Compound	Symmetry	System	Functional	Remark	Result
InGaZnO4 in the amorphous phase	-	O atom (of a hydroxyl; neighbours Ga at 1.87 Å (which has 4 O), Zn at 2.09 Å (4 O), Zn at 2.09 Å (4 O); H at 1.000 Å; 1.0 Å from the defect) at interstitial H (charge +1; as a hydroxyl; nearest metals Ga at 2.5 Å, Zn at 2.5 Å, Zn at 2.5 Å, Zn at 2.6 Å and Ga at 3.0 Å), 1 eV smearing, energy calibration from the experimental ZnO peak position	LAK with a full core hole on r2SCAN geometries	such values missed their lab check; a learned potential made the glass	oxygen K-edge photoabsorption onset (defined by σ reaching 0.25 Mb) 534.38 eV; center of mass of the O K-edge XAS spectrum between 528 and 548 eV 539.65 eV; photon energy hν of the single maximum in the O K-edge photoabsorption cross-section 539.4 eV
amorphous SiO2 surface with an OH density of 4.1 nm⁻²	-	reaction [CH3O3S]* + Mo(CO)6 → [CH3O3S]Mo(CO)5* + CO at a full inhibitor layer of methanesulfonic acid (bound by MeSO3H + OH* → CH3SO3* + H2O; 3.4 per nm²), 1.45 nm² periodic slab, gas held at 10 Pa	transition-state theory on ωB97M-V//r2SCAN+rVV10	not checked against measurements; one patch of a glass that a learned potential made; the slab has a lower form; with estimated vibrations	log10 of the site-normalised net rate (s⁻¹) at 150 °C, parallel reactions not considered -9.6; log10 of the site-normalised net rate (s⁻¹) at 250 °C, parallel reactions not considered -7.7; log10 of the site-normalised net rate (s⁻¹) at 350 °C, parallel reactions not considered -6.4
silicon	Fd-3m, No. 227	cleavage along a (111) plane doped with P at Si sites, phosphorus sheet concentration 1.95/nm², equivalent to 1 in every 4 primitive planar cells, neutral supercell, to be split at an interlayer distance of 2.36 Å, P in the still intact crystal	r2SCAN	-	Bader charge on P -1.45 e; nearest P–Si separation 2.33 Å; length increase ΔL perpendicular to the sheet -0.08 Å
SiN(C(CH3)(NCH3))(CH3)* → Me-amd* + Si* on Ru(0001)	-	Me-amd: N,N'-dimethylacetamidinate	r2SCAN+rVV10//rev-vdW-DF2	not checked against measurements	ΔE_rxn (species adsorbed separately) -0.23 eV
OH-terminated amorphous HfO2 (6.7 OH nm⁻²)	-	C atom (in C5HF6O2; bonded to O and 2 C; one of 2 alike) of reacted hexafluoroacetylacetone (enol) (split into C5HF6O2 (on Hf) and H (on O)), surface coverage 0.84 nm⁻²	r2SCAN ΔSCF on r2SCAN+rVV10 geometries	not checked against measurements; one small patch, and a learned potential made the glass; other products may be lower	initial-state part of the C 1s shift (relative to C bonded to O and 2 C in gaseous Hhfac, 1.23, 1.43 and 1.54 Å from its heavy neighbours) -1.03 eV